First-principles data

single Ir adatom on 3%-biaxially-tensile-strained monolayer MoS$_{2}$; r²SCAN+rVV10; distance to the closest S atom at the transition state for the easiest surface hop 2.17 Å; h$_{TS}$ of the easiest hop (zero at the clean surface's outermost atom) 0.51 Å; Bader charge in the transition state (TS) of the easiest hop 0.08 e; magnitude of the adatom's Hirshfeld spin moment at the transition state of the lowest-barrier hop 0.34 μB